## bare copper(111), reaction Ru(dmbd)(CO)3 → Ru(dmbd)(CO)2* + CO* (Ru(dmbd)(CO)3 = tricarbonyl(2,3-dimethylbutadiene)ruthenium) at a full inhibitor layer of acetic acid (bound by AcOH → C2H3O2* + ½ H2; 6.7 per nm²), less one molecule per cell,, 1.48 nm² cell
r2SCAN+rVV10 results
remark: a surface atom is drawn up, over an unknown barrier; an unconfirmed saddle
Ru–C distance between the reacting atoms in the transition state: 2.65 Å
Ru–Cu distance between the reacting atoms in the transition state: 3.49 Å
C–Cu distance between the reacting atoms in the transition state: 1.77 Å

## amorphous InGaZnO4 of low density (4.75 g/cm³), Ga atom (bonded to 4 O at 1.84 to 1.86 Å), defect-free, quenched sample 3
r2SCAN results
remark: such values missed their lab check; a learned potential made the glass
⁷¹Ga quadrupole coupling C_Q (eQV_zz/h): -4.1 MHz
quadrupolar asymmetry parameter η$_Q$: 0.50

## gas-phase reaction SnCl2(NH3) → SnCl2 + NH3
a collision-limit estimate on ωB97M-V//PBE0-D3(BJ) results
remark: not checked against measurements
upper bound on log10(k∞/s⁻¹) at 200 °C: 7.0
upper bound on log10(k∞/s⁻¹) at 300 °C: 8.7
upper bound on log10(k∞/s⁻¹) at 400 °C: 9.9

## In$_2$O$_3$ with an amorphous structure, In atom (bonded to 6 O at 2.06 to 2.61 Å), defect-free, quenched sample 4
HSE06 on r2SCAN geometries results
remark: such values missed their lab check, which had only other elements; a learned potential made the glass
nuclear quadrupole interaction constant C_Q(¹¹⁵In): 196 MHz

## intermediate in the aqueous cleavage of the Hf-O bond of Hf(OH)3-OAl(OH)2(H2O) (a cluster model of doped or mixed HfO2) by F⁻, 3 further explicit waters, etchant at 1 mol/L, a path on which the metal first binds the new group; at this point: with the bond whole and a new group other than water on the metal
ωB97M-V/SMD//B3LYP-D4 results
bond order (Wiberg) of the Hf–O linkage to the departing fragment: 0.38
IAO net charge q(Hf) of the central atom: 1.75 e
partial charge on the leaving oxygen from intrinsic atomic orbital analysis: -0.87 e
Wiberg bond index of the newly formed Hf–F bond: 0.61

## bare molybdenum(110), tetrakis(dimethylamido)zirconium adsorbed, 1.12 nm² cell, gas at 10 Pa
transition-state theory on r2SCAN+rVV10 results
remark: crowded by its periodic images
log10(θ) at adsorption-desorption equilibrium for the intact molecule, 250 °C, reactions ignored: 0.0

## wurtzite aluminum nitride in P6$_3$mc, complex of C at the N position and an interstitial H atom, charge +1, spin 1/2, about Cs symmetry, nucleus: Al with 3 N at 1.87 to 1.88 Å and 1 C at 2.00 Å, 2.0 Å from the atom with the most spin
PBEsol on HSE06 geometries results
quadrupole coupling constant C$_Q$(²⁷Al): 6.48 MHz
integrated spin magnetization in the atom's Voronoi volume: 0.000 electrons

## bare TiN(100), N atom (bonded to 2 N, and to Ti of the surface) of intact adsorbed benzotriazole, coverage 0.86 per nm²
PBEsol ΔSCF on r2SCAN+rVV10 geometries results
remark: its lab check passed, but had no case like this
N 1s binding energy (referenced to the Fermi level, calibrated to one measured line): 399.89 eV
N 1s core-level shift with respect to the substrate line: 2.45 eV

## Ni/Si-terminated NiSi(111) with adsorbed CNH
rev-vdW-DF2 results
q$_{Bader}$(ads): -2.14 e
work function change upon adsorption at one adsorbate per 1.16 nm²: -0.28 eV
top harmonic vibrational frequency of the adsorbed species: 3445 cm-1

## gadolinium-doped ZrO$_2$ in the polar Pca2_1 phase, Gd on 6.25% of cation sites with compensating V_O on 1.56% of O sites, clamped to the polar phase's (111) plane at +1% biaxial strain, in its own lowest orientation, one quasi-random Zr30Gd2O63 cell
PBEsol results
remark: not checked against measurements
energy above the polar Pca2_1 film: 0.0 meV per formula unit

## dissociative attachment process e + VOBr → O + VBr⁻ in the gas phase
B2GP-PLYP-D3(BJ)//ωB97X-D3(BJ) results
remark: not checked against measurements; a ground state's spin is unsure
0 K thermochemical limit for the reaction: 5.50 eV

## aqueous cleavage of the Si-O bond of SiH2(SiH3)-OH (a cluster model of silicon) by HF2⁻, 3 further explicit waters, etchant at 1 mol/L, associative path
DLPNO-CCSD(T)/CBS//B3LYP-D4 plus ωB97M-V/SMD solvation results
remark: this method missed its lab check; the change with temperature is unreliable
log10 of the Eyring rate constant per bond (s⁻¹) at 80 °C and 1 M etchant: 2.2

## Zn/W co-substituted wurtzite AlN with cation-site fractions of 12.5% Zn and 4.17% W, stress-free, one quasi-random Al40Zn6W2N48 cell
PBEsol results
remark: not checked against measurements
a: 3.149 Å
c lattice parameter: 5.020 Å

## an isolated pair of neutral Rb and Te atoms, lowest electronic state found, spin-unrestricted
scalar-relativistic ωB97M-V results
remark: unlike r2SCAN's
twice the total spin projection (2S_z) at 0.5 Å: 3

## gas-phase dissociative ionization e⁻ + SiH3(hmds) → SiH3⁺ + hmds + 2 e⁻, hmds: bis(trimethylsilyl)amido
PBE0-D3(BJ)//ωB97X-D3(BJ) results
remark: not checked against measurements
0 K thermochemical limit for the reaction: 12.61 eV

## Mg/Mo co-substituted wurtzite GaN with cation-site fractions of 12.5% Mg and 4.17% Mo, stress-free, one quasi-random Ga40Mg6Mo2N48 cell
PBEsol results
remark: not checked against measurements
low-frequency dielectric constant for E ⊥ c, clamped cell: 11.48
static relative permittivity ε$_r$ along c at constant strain: 13.51

## gaseous MoCl2(NCMe)2⁻, quartet, anion of: bis(acetonitrile)dichloromolybdenum
PBE0-D3(BJ)//ωB97X-D3(BJ) results
remark: a ground state's spin is unsure; the ion is at best metastable
electronic energy of the S = 5/2 state relative to the S = 3/2 state: 0.26 eV

## Pt$_2$Al$_3$ in P$\bar{3}$m1, vacant Pt site
r2SCAN results
remark: this method missed its lab check on diffusion in compounds; a lower path may exist
migration energy E$_m$ (∥ c): 3.07 eV
c-axis diffusion activation energy Q, E$_f$ + E$_m$, stoichiometric composition at 300 °C: 4.70 eV

## the aqueous oxidation of the Si-Ge bond of Si(GeH3)(OH)2-GeH3 (a cluster model of SiGe) by H2O2 with H3O⁺, 3 further explicit waters, etchant at 1 mol/L, its parts already together, multistep oxidation
r2SCAN-D4/SMD//B3LYP-D4 results
remark: this method missed its lab check; the change with temperature is unreliable; ωB97M-V's barriers for Ge and SiGe are far above those from measured etch rates
log10 k (Eyring, per bond, k in s⁻¹, 80 °C, 1 M preassociated etchant): 4.1

## GeFBr$_2$⁻ formation by gas-phase elimination of atomic F from GeF$_2$Br$_2$⁻
ωB97M-V//ωB97X-D3(BJ) results
remark: not checked against measurements
E$_{diss}$ at 0 K: 3.31 eV

## atomic F adsorbed on α-cristobalite SiO2(101) with 4.9 OCH3 per nm², coverage 0.61 per nm²
rev-vdW-DF2//r2SCAN+rVV10 results
remark: not checked against measurements; distant slab atoms move, so it may depend on the cell's size; at best metastable, as a reacted form is lower in r2SCAN+rVV10
E$_{ads}$ (negative for stable adsorption): -1.65 eV
adsorption energy relative to ½ F$_2$: -0.47 eV

## non-crystalline In–Ga–Zn oxide with [In]:[Ga]:[Zn] = 2:2:1, O atom (bonded to 3 In and 1 Ga; 4.00 Å from the defect) at interstitial H (charge -1; as a hydroxyl; nearest metals Ga at 2.4 Å, In at 2.4 Å, Zn at 2.5 Å, Zn at 2.7 Å and In at 3.1 Å)
r2SCAN results
remark: not checked against measurements; a learned potential made the glass; metals trap two of the electrons, and in HSE06 such forms are almost never as stable as charge +1; includes a lasting rearrangement of the glass; without the cell's charged background, about 0.2 eV higher per unit of positive charge; with the core hole its sign may differ
O 1s binding energy shift in the initial-state approximation, relative to the O mean in the pristine film: 0.52 eV
O 1s BE shift (initial state only, same atom, defective minus pristine): 0.00 eV

## YCoAl2 in Cmcm, r2SCAN structure, axes a < c < b
LAK results
Sharvin conductance per unit area through the (001) plane: 0.544 ×10¹⁵ S/m²
Sharvin conductance per unit area through the (100) plane: 0.629 ×10¹⁵ S/m²
Sharvin conductance per unit area through the (010) plane: 0.390 ×10¹⁵ S/m²
Sharvin conductance per unit area through the (110) plane: 0.610 ×10¹⁵ S/m²
Sharvin conductance per unit area through the (101) plane: 0.621 ×10¹⁵ S/m²
Sharvin conductance per unit area through the (011) plane: 0.526 ×10¹⁵ S/m²

## IrAl in Pm$\bar{3}$m, randomly distributed Ir vacancies, 6.1 per 100 lattice sites, or 12% of the Ir sites
PBEsol results
rms displacement u$_{rms}$ of atoms from their lattice sites: 0.08 Å
largest principal strain against the perfect crystal at equal volume (in any cell, uncertain by up to 2 points): 0.3 %